Calculated properties

1. 4H-SiC [P63mc], Pt on C's site, 4H polytype, quasi-cubic (k) C site, neutral, 1e20 defects/cm³: PBEsol (partly with r2SCAN force constants) + T-matrix and Boltzmann transport (remark: the same calculation in r2SCAN missed its lab check; from a small supercell, whose images affect the defect strongly) mean phonon scattering rate at 2 THz due solely to defect-induced IFC changes 0.38 ns⁻¹, mean phonon scattering rate at 3 THz due solely to defect-induced IFC changes 2.3 ns⁻¹, mean phonon scattering rate at 4 THz due solely to defect-induced IFC changes 10 ns⁻¹, mean phonon scattering rate at 6 THz due solely to defect-induced IFC changes 150 ns⁻¹, mean phonon scattering rate at 8 THz due solely to defect-induced IFC changes 130 ns⁻¹, mean phonon scattering rate at 12 THz due solely to defect-induced IFC changes 110 ns⁻¹